## amorphous InGaZnO4 of low density (5.24 g/cm³), Ga atom (bonded to 4 O; 2.99 Å from the defect) at interstitial H (charge -1; as H on metal; nearest metals Ga at 1.6 Å, Zn at 1.8 Å, Ga at 3.0 Å, Zn at 3.2 Å and Ga at 3.3 Å)
r²SCAN results
remark: such values missed their lab check; a learned potential made the glass; usually not the lowest form at this charge
C_Q (e²qQ/h) of ⁷¹Ga: 19.1 MHz
asymmetry η$_{Q}$ of the quadrupole coupling tensor: 0.62